In3GaO6 (space group #146), (01-12) surface plane
functional: DFT-r2SCAN
surface energy: 1.35 J/m2

HfTi3O8 (space group #13), (211) surface plane
functional: r2SCAN+rVV10
surface energy: 1.31 J/m2

K2TlIn3O6 (space group #12), (001) surface plane
functional: DFT-r2SCAN
surface energy: 0.32 J/m2

TaTc24Sn4 (space group #217), (211) surface plane
functional: DFT-r2SCAN
surface energy: 2.51 J/m2

Bi2TeO6 (space group #19), (001) surface plane
functional: DFT-r2SCAN
surface energy: 0.63 J/m2

RbPb12MoS14 (space group #148), (10-11) surface plane
functional: r2SCAN+rVV10
surface energy: 0.42 J/m2

Na2BaGeTe4 (space group #121), (211) surface plane
functional: r2SCAN+rVV10
surface energy: 0.39 J/m2

KSrSiTe3 (space group #12), (001) surface plane
functional: DFT-r2SCAN
surface energy: 0.21 J/m2

W3Cu2SiC (space group #227), (331) surface plane
functional: DFT-r2SCAN
surface energy: 3.01 J/m2

Ba4Sb2Te (space group #122), (100) surface plane
functional: r2SCAN+rVV10
remark: may be polar
surface energy: 0.73 J/m2

Na2Li2Zn3S5 (space group #160), (11-23) surface plane
functional: DFT-r2SCAN
surface energy: 0.54 J/m2

Mg3Pt5Ge (space group P4/nmm), (001) surface, another cut
functional: DFT-r2SCAN
surface energy: 1.38 J/m2